Calculated properties

beta-Si3N4, Si-site Tc, +1 charge state, spin-1, near-Cs symmetry; r²SCAN on HSE06 geometries; net spin on all the N atoms 0.56 electrons; net spin on all the Si atoms 0.10 electrons; net spin on all the Tc atoms 1.34 electrons
cassiterite (SnO2), Sn-site Cd, charge -1, spin 1/2, about C2h symmetry, nucleus: Sn with 6 O at 1.99 to 2.08 Å, 2.04 Å from the atom with the most spin, mean of 2 alike; r²SCAN on HSE06 geometries (remark: the isotropic part lacks core polarization); isotropic ¹¹⁹Sn hyperfine coupling a 151 MHz; axial ¹¹⁹Sn hyperfine coupling b (A∥ = a + 2b) 0.96 MHz
amorphous In-Zn-O with In:Zn = 1:5, In atom (with a share of the trapped electrons; neighbours O at 2.18, 2.22 and 2.24 Å; H at 2.45 Å; nearest metal Zn at 2.98 Å; 1.72 Å from the defect) at an O vacancy holding one H (charge -1; as H on metal; the missing O was bonded to 2 In and 1 Zn; nearest metals In at 1.7 Å, Zn at 1.8 Å, In at 2.6 Å, Zn at 2.8 Å and In at 3.0 Å); LAK on r²SCAN geometries (remark: such values missed their lab check, which had only other elements; a learned potential made the glass; it may ionize in a larger cell; metals trap two of the electrons, and in HSE06 such forms are almost never as stable as charge +1); quadrupole coupling C_Q of ¹¹⁵In -285 MHz; field-gradient asymmetry η 0.42
Ti-decorated Σ9 (221)[1-10] symmetric tilt grain boundary in fcc Ir, substitutional solute on the Ir site, 4.51 atoms nm⁻²; r²SCAN + Landauer transport (remark: this method missed its lab check on pure metals' clean boundaries; may not be converged); specific resistance added to the clean boundary's 0.282 fΩ m²; specific resistance 0.917 fΩ m²; mean electron reflection probability 64.2 %; Landauer conductance per area 0.7003 ×10¹⁵ S/m²
single magnesium adatom at an A-type step, with its square microfacet, on Os(0001); transition-state theory on r²SCAN+rVV10 (remark: this method missed its lab check on barriers); rate per path of hopping along the step's foot (25 °C) 1e+06 s⁻¹; rate per path of hopping along the step's foot (100 °C) 2.2e+07 s⁻¹; rate per path of hopping along the step's foot (250 °C) 7.7e+08 s⁻¹; rate per path of hopping along the step's foot (400 °C) 5.4e+09 s⁻¹
SiH3Cl(ad) → SiH2Cl(ad) + H(ad) on Co/Si-terminated CoSi(100) precovered with CO at 3.4 × 10¹⁴ cm⁻², A = 1.17 nm²; optB88-vdW//rev-vdW-DF2 (remark: not checked against measurements; it may split as it lands); reaction energy (each species adsorbed separately) 0.02 eV
ZnF2(110) with one added ZnF2 unit, ligand transfer F* + AlCl(CH3)2 → CH3* + AlFCl(CH3), which hands CH3 to the added Zn atom (originally bonded to 5 F), cell area 1.65 nm²; r²SCAN+rVV10 (remark: not checked against measurements; a surface atom is also pulled from its site); reaction energy (from the separated reactants to the separated products) -0.60 eV; reaction energy (from the separated reactants to the adsorbed products, before desorption) -2.76 eV; desorption energy of the gaseous product 2.17 eV
Zn on Al's site near the interface of amorphous Al2O3 on amorphous InGaZnO4, 0.4 Å into the amorphous Al2O3 from interface 2, at a site bonded to 4 O; HSE06 hybrid DFT (remark: one site in one model; a metastable level; involves a charge at which the stack's own anions bond to each other; not converged with the cell's size; this method missed its lab check; includes rebonding); mass-weighted displacement ΔQ between the charge states (+1/0) 3.6 amu^½ Å
interstitial O near the interface of amorphous SiO2 on monolayer MoS2, 0.1 Å into the monolayer MoS2 from interface 1, bonded to 1 S at charge 0, bonded to 1 S at charge -2; HSE06+D3(BJ) (remark: one site in one model; one charge is only metastable; includes a wider rearrangement of the stack; not converged with the cell's size; a charge may be bound only by the small cell; this method missed its lab check); transition level above valence band of monolayer MoS2 (-1/-2) 2.39 eV; transition level below conduction band of monolayer MoS2 (-1/-2) -0.27 eV; transition level above valence band of amorphous SiO2 (-1/-2) 5.09 eV; transition level below conduction band of amorphous SiO2 (-1/-2) 2.38 eV
Si0.5Ge0.5(100)-(2×1), with one H on each dimer atom, then modified (added O: 19.6 per nm²), recoil ejection of OH from the surface, kick along the outward normal to the group OH as a whole, which has 1 O-Si bond to the surface and whose O lies 1.43 Å below the highest atom, 1.22 nm² cell at 0 K, one trajectory after a recoil of 7.25 eV; r²SCAN molecular dynamics; largest displacement in the slab (as the OH comes clear) 0.79 Å
[TeO2(C2H4NO2)(OH)3]2- (solvent: water), octahedral, singlet, ligand bound by 1 amine N; ligand, in any protonation state: glycinate; B3LYP-D4/C-PCM with 12 explicit outer waters; mean bond length from Te to the ligand's amine N 2.319 Å; mean bond length from Te to oxo 1.886 Å; mean bond length from Te to hydroxide 1.995 Å; number of hydrogen bonds donated to the outer waters 3; number of hydrogen bonds accepted from the outer waters 9
amorphous 5:1:6 indium-gallium-zinc oxide, Zn atom (neighbours O at 1.88, 1.94 and 1.96 Å; nearest metal Zn at 2.86 Å; 1.74 Å from the defect) at an O vacancy with one H 4.0 Å away (charge 0; as H on metal; the missing O was bonded to 4 Zn; the metals nearest to the vacant site are Zn at 1.7 Å, Zn at 1.9 Å, Zn at 2.0 Å, In at 2.5 Å and Zn at 3.2 Å); HSE06 on r²SCAN geometries (remark: not checked against measurements; a learned potential made the glass; it may ionize in a larger cell; the isotropic part lacks core polarization; this form is never the stable one in HSE06); isotropic ⁶⁷Zn hyperfine coupling 137 MHz; principal ⁶⁷Zn hyperfine value (smallest in size) 128 MHz; principal ⁶⁷Zn hyperfine value (middle in size) 131 MHz; principal ⁶⁷Zn hyperfine value (largest in size) 153 MHz
heterogeneous reaction Ti(C6H6)2(gas) + 2 SiH3CH3(gas) → TiSi2(solid) + C6H6(gas) + 4 C2H2(gas) + 5 H2(gas); CCSD(T) with measured sublimation enthalpies and rev-vdW-DF2's formation energy of the solid; reaction enthalpy at 298 K 7.77 eV
cubic-derived (Fm-3m) HfO2 (111) film with 5 layers of metal ions and vacuum on both sides, each surface carrying 1 added HF per 44 Å²; LDA on r²SCAN+rVV10 geometries (remark: not checked against measurements; the film left that phase as it relaxed, and what it became depends on the search; the bare film was held to its symmetry); energy change from the bare film (per HF taken up, negative if favorable) -2.729 eV
freestanding (001)-oriented rutile TiO2 (P42/mnm) film 10 cation layers thick, 2 by 2 cell, each surface having taken up 4 HF for every 84 Å²; one-shot HSE06 on r²SCAN+rVV10 orbitals and geometries (remark: not checked against measurements; sensitive to the arrangement of H; the k-mesh can miss a band edge); ionisation energy (mean of both faces) 8.37 eV
ordered Mg0.125Zn0.875Se in F-43m, Mg-site K, ordered phase of the alloy; DD-RSH-CAM (remark: a charge may not be stable; this method missed its lab check on levels); zero phonon line (electron capture at charge 0) 2.22 eV; relaxation energy (electron capture at charge 0) 0.29 eV; mean phonon energy (electron capture at charge 0) 20 meV; classical barrier to nonradiative capture (electron capture at charge 0) 3.28 eV; emission peak if radiative (electron capture at charge 0) 1.94 eV; emission width at 300 K (electron capture at charge 0) 0.29 eV
luzonite-type Ga0.75Al0.25As, Al-site Rh, ordered phase of the alloy; HSE06 hybrid DFT (remark: less sure for a partly filled d or f shell; a charge may not be stable; a lower state may be missing); transition level above valence band (+2/+1) 0.08 eV; transition level below conduction band (+2/+1) 1.60 eV
Se-doped AlN (P63mc, 2.78% of N sites substituted, 1.3×10²¹ cm⁻³), periodic array of neutral dopants, undoped r2SCAN lattice, site symmetry m, no SOC; TASK on r²SCAN geometries (remark: not checked against measurements); shift on doping of the lowest level into which the valence band edge splits (majority spin) -0.568 eV; spectral weight of the lowest level into which the valence band edge splits (majority spin) 8 %; shift on doping of the second-lowest level into which the valence band edge splits (majority spin) 0.028 eV; spectral weight of the second-lowest level into which the valence band edge splits (majority spin) 89 %
surface step AlH(dmap)* → AlH* + dmap* on the Ni(111) surface, dmap: 1-dimethylamino-2-propoxide; RPBE//rev-vdW-DF2 (remark: this method puts whole depositions too far uphill); reaction energy (each species adsorbed separately) -0.05 eV
Ag(111) (clean surface), ordered monolayer of the sulfonic acid C8H18O3S (R-SO3H → RSO3* + ½ H2, R = octyl); optB88-vdW on rev-vdW-DF2 geometries (remark: this kind of calculation missed its lab check); packing density with the lowest energy per molecule (out of 3.47, 3.97 and 4.63) 4.63 molecules/nm²
reaction 3 Al(C2H5)3(g) + 1/2 [NiCl2]2(g) → NiAl(s) + 2 Al(C2H5)2Cl(g) + 5/2 C2H4(g) + 5/2 C2H6(g); optB88-vdW//rev-vdW-DF2 (remark: this method missed its lab check, putting depositions too far uphill); electronic reaction energy -4.08 eV; reaction free energy with each gas at 1 bar (200 °C) -6.07 eV; reaction free energy with each gas at 1 bar (300 °C) -6.47 eV; reaction free energy with each gas at 1 bar (400 °C) -6.85 eV
Zn,W-codoped polar orthorhombic ZrO2 (Pca2₁) with 3.12% Zn and 3.12% W on the cation sites, zero external stress, one special quasi-random Zr30ZnWO64 cell, domain-wall-free switching with interchange of the spacer and polar layers; DFT (PBEsol) (remark: not checked against measurements; another path to the same state is lower); switching barrier 85.8 meV per formula unit
amorphous 10:1:1 indium-gallium-zinc oxide, O atom (bonded to 3 In and 1 Ga; 3.02 Å from the defect) at an O vacancy holding two H (charge +2; as one H on metal and a hydroxyl; the missing O was bonded to 2 Ga and 1 Zn; nearest metals Ga at 1.8 Å, Zn at 1.9 Å, Ga at 2.8 Å, Ga at 3.2 Å and In at 3.5 Å); r2SCAN meta-GGA (remark: such values missed their lab check; a learned potential made the glass); quadrupole coupling C_Q of ¹⁷O -2.34 MHz; field-gradient asymmetry η 0.58
hydroxylated bixbyite In2O3(111) (3.4 bridging OH nm⁻²), reaction O-H* + Ti(NMe2)4 → O-Ti(NMe2)3* + HNMe2 (first ligand exchange), surface supercell of 1.78 nm²; HSE06-D3(BJ)//r²SCAN+rVV10 (remark: not checked against measurements); adsorption energy before reaction (negative if bound) -1.69 eV; reaction energy (from the separated reactants to the separated products, at the best site found) -2.26 eV
TaN in P-62m, Ge dissolved, chemical potentials bounded by the elemental phases or spontaneous vacancy formation, competing compounds not considered; PBEsol on r²SCAN geometries (remark: the same calculation in r2SCAN missed its lab check; may not be converged with the cell's size; this route is in doubt); equilibrium activation energy of diffusion by Ta vacancies, from its most stable site (Ta-rich) 7.48 eV; equilibrium activation energy of diffusion by Ta vacancies, from its most stable site (N-rich) 4.79 eV
zinc-blende GaP in F-43m, O on P's site next to S on P's site, charge +1, spin 1/2, about Cs symmetry, nucleus: S with 4 Ga at 2.42 to 2.46 Å, part of the defect, 2.46 Å from the atom with the most spin; r²SCAN on HSE06 geometries (remark: this charge is never the stable one); quadrupole coupling eQVzz/h of ³³S 2.01 MHz; net spin on the atom (in its Voronoi cell) 0.059 electrons
cubic GaAs, missing As atom next to As-site S, net spin moment: 1 μB for charge +1, 0 μB for charge 0; HISS (remark: one charge is never the lowest (negative U)); mass-weighted displacement ΔQ between the charge states (+1/0) 10.43 amu^½ Å; largest displacement of an atom between the charge states (+1/0) 0.87 Å
SnF4(001), reaction Sn* + DME(g) → Sn(DME)* (DME = 1,2-dimethoxyethane) at a top Sn atom (originally bonded to 6 F), 1.65 nm² cell; r²SCAN+rVV10 (remark: not checked against measurements); reaction energy of the ligand's uptake -1.30 eV
ZnTe (F-43m) at a substitutional Al doping level of 2.8×10²⁰ cm⁻³ (Zn-site dopant fraction x = 1.56%), ordered neutral dopants, r2SCAN+rVV10 lattice parameters of the pristine host, spin-orbit coupling neglected; TASK on r²SCAN geometries (remark: not checked against measurements); band velocity relative to the undoped band's (corrected for the array's band folding, at the Fermi surface) 0.98; spectral weight kept by the unfolded band (at the Fermi surface) 97 %; share of the band on Al (at the Fermi surface) 2.1 %; share of the band on the replaced atom before doping (at the Fermi surface) 0.8 %
α-AlF3(01-12) at its sixfold site, reaction AlBr* + 2 F* → Al vacancy + AlF2Br(g) at a top Al atom (originally bonded to 6 F), 1.92 nm² cell; rev-vdW-DF2//r²SCAN+rVV10 (remark: not checked against measurements); desorption energy of the etch product 4.67 eV
clean Ge(100)-p(2×2) surface with asymmetric dimers, C atom (bonded to 3 H and C; one of 2 alike) of intact adsorbed acetone, adsorbed at an areal density of 0.78/nm²; HSE06 ΔSCF on r²SCAN+rVV10 geometries (remark: not checked against measurements); core-level C 1s binding-energy shift (relative to C bonded to 3 H and C in gaseous acetone) -2.10 eV
(10-10) surface of GaN with one NH2 group on each outermost gallium atom and one hydrogen atom on each outermost nitrogen atom, reaction N-GaMe2* + N → N-GaMe(CH2)* + NH (hydrogen abstraction by a radical; following N-H* + GaMe3 → N-GaMe2* + CH4; the grafted Ga is bonded to one N and one NH2 of the surface), simulation cell of area 0.99 nm²; r²SCAN+rVV10 (remark: no other adsorption site was searched); zero-point correction to the adsorption energy before reaction 0.01 eV